formula	system	functional	remark	result
O vacancy near the interface of amorphous Al2O3 on one-layer WSe2	4.1 Å into the amorphous Al2O3 from interface 1, at a site bonded to 4 Al	HSE06+D3(BJ)	one site in one model	total spin moment in charge state 0 0.00 μ_B; shortest Al-Al distance across the vacancy in charge state 0 2.59 Å
V_O + H near the interface of m-HfO2(001) on amorphous SiO2	1.5 Å into the monoclinic HfO2 from interface 1	HSE	one site in one model; the passivant doesn't stay bonded at the defect; the defect moves or rebonds away from this site; its depth differs with its charge	total spin moment in charge state +2 1 μ_B; H–O bond length, the shortest bond of the H atom, in charge state +2 0.964 Å; IAO partial charge on H (charge state +2) 0.43 e; largest atomic Hirshfeld spin population, on Hf, charge state +2 0.38 μ_B
isolated Y atom dissolved interstitially in an amorphous Si-rich SiN:H dielectric (H atomic fraction 13%)	charge +1, mean over cells	r²SCAN	the glass is a bond-switching model	net magnetic moment (spin) before the hop 0.0 μ_B; distance from Y to its nearest atom at the start of migration 2.10 Å; host strain energy at the start of the migration path 5.88 eV
As vacancy near the interface of pseudomorphic Al0.25Ga0.75As on GaAs(001)	0.7 Å into the GaAs from interface 1, at a site bonded to 4 Ga	HSE	one site in one model; the defect moves or rebonds away from this site	total spin moment in charge state -2 1 μ_B; shortest Ga-Ga distance across the vacancy in charge state -2 2.47 Å; largest atomic Hirshfeld spin population, on Ga, charge state -2 0.19 μ_B
nitrogen on the oxygen site near the interface of a-Al2O3 on a-InGaZnO4	2.6 Å into the amorphous Al2O3 from interface 2, at a site bonded to 2 Al	HSE	one site in one model; its depth differs with its charge	total spin moment in charge state +2 1 μ_B; N–O bond length, the shortest bond of the N atom, in charge state +2 1.406 Å; IAO partial charge on N (charge state +2) -0.29 e; largest atomic Hirshfeld spin population, on N, charge state +2 0.69 μ_B
silicon on the hafnium site near the interface of a-HfO2 on a-In3GaZn2O8	2.5 Å into the amorphous HfO2 from interface 1, at a site bonded to 8 O	HSE	one site in one model	total spin moment in charge state +4 0.00 μ_B; Si–O bond length, the shortest bond of the Si atom, in charge state +4 1.592 Å; IAO partial charge on Si (charge state +4) 1.68 e
V_O with 2 N substituting for 2 adjacent O, near the amorphous ZrO2/amorphous Al2O3 interface	0.1 Å into the amorphous Al2O3 from interface 1	HSE	one site in one model; involves a charge at which two N have bonded as N2 or its anion	total spin moment in charge state +3 1 μ_B; largest atomic Hirshfeld spin population, on N, charge state +3 0.54 μ_B
O interstitial near the interfaces of a Hf0.5Zr0.5O2/SiO2/Si(001) gate stack	1.9 Å into the amorphous Hf0.5Zr0.5O2 from interface 2, the first interface of SiO2 with Hf0.5Zr0.5O2, bonded to 2 Hf + 1 O at charge 0, bonded to 2 Hf + 1 Zr at charge -2	HSE	one site in one model	total spin moment in charge state 0 0.00 μ_B; length of the shortest bond formed by the O atom, with O, in the 0 charge state 1.452 Å; IAO partial charge on O (charge state 0) -0.42 e
defect complex of an oxygen vacancy and an added nitrogen atom near the a-HfO2/a-In2O3 heterointerface	2.0 Å into the amorphous HfO2 from interface 1	HSE	one site in one model	total spin moment in charge state -1 0.00 μ_B; N–Hf bond length, the shortest bond of the N atom, in charge state -1 2.083 Å; IAO partial charge on N (charge state -1) -0.96 e
one Si atom on free-standing graphene with a six-atom hole (one ring)	at the transition state for passing through	r2SCAN+rVV10	the top is no saddle, but the path's highest minimum; the spin state depends on the k-mesh	total magnetic moment μ_tot (spin contribution) 2 μ_B; max. antiparallel local moment (PAW sphere, absolute value) 0.56 μ_B; largest site-projected magnetic moment, absolute value within its PAW sphere 0.57 μ_B
oxygen vacancy near the a-La2O3/a-SiO2 interface	0.8 Å into the amorphous La2O3 from interface 2, at a site bonded to 3 La + 1 Si	HSE	one site in one model	total spin moment in charge state +2 0.00 μ_B; shortest Si-La internuclear distance across the vacancy with the defect in charge state +2 3.71 Å
interstitial O near the interface of SiO2 on the polar faces of 4H-SiC	0.7 Å into the amorphous SiO2 from interface 1, the Si face, (0001), of 4H-SiC against SiO2, bonded to 1 C + 1 Si at charge +2, bonded to 1 Si at charge -2	HSE	one site in one model	total spin moment in charge state +1 1 μ_B; O–C bond length, the shortest bond of the O atom, in charge state +1 1.367 Å; IAO partial charge on O (charge state +1) -0.54 e; largest atomic Hirshfeld spin population, on C, charge state +1 0.52 μ_B